First-principles data

## tetragonal Cu3 La2 Mg1 Zn4 in P4̄m2, No. 115, neutral Cu-site vacancy (VCu) (5-fold site), 30-atom cell, chemical potentials of the pure elements
HSE06 results
remark: doubtful: it includes the strain energy of another functional's geometry
formation energy: 0.47 eV

## tetragonal Au5 Hf3 in P4/mmm, No. 123, neutral Au-site vacancy (VAu) (site 3 of 3), 32-site supercell, μ_Au at the Au-rich limit
PBEsol results
formation energy: 1.74 eV

## monoclinic Ag3 Al5 in P2/m, No. 10, neutral Al-site vacancy (VAl) (next to 3 Ag and 9 Al), 32-site supercell, μ_Ag at the Ag-rich limit
r2SCAN results
formation energy: 0.78 eV

## triclinic C3 Ge3 Si4 Sn2 in P1, No. 1, neutral antisite Si on the Sn sublattice (SiSn) (next to 1 C), 24-atom cell, chemical potentials of the pure elements
r2SCAN results
formation energy: -0.93 eV

## monoclinic Al1 Ga2 In3 Sb6 in P2, No. 3, neutral In-site vacancy (VIn) (site 1 of 2), 24-atom cell, chemical potentials of the pure elements
PBEsol results
formation energy: 2.17 eV

## tetragonal Br4 I2 Rb2 Te1 in I4/m, No. 87, neutral Te-site vacancy (VTe), 36-atom cell, chemical potentials of the pure elements
PBEsol results
formation energy: 2.05 eV

## trigonal Ag1 Al8 Cu1 W2 in P312, No. 149, neutral Al-site vacancy (VAl) (next to 1 Ag, 8 Al, 1 Cu and 2 W), 36-atom cell, chemical potentials of the pure elements
LDA results
remark: doubtful: it includes the strain energy of another functional's geometry
formation energy: 2.05 eV

## orthorhombic ordered W₀.₅Mo₀.₅GeSi in Amm2, No. 38, neutral antisite Ge on the Si sublattice (GeSi) (next to 3 Ge, 3 Mo, 2 Si and 2 W), 36-atom cell, chemical potentials of the pure elements
r2SCAN results
formation energy: 0.58 eV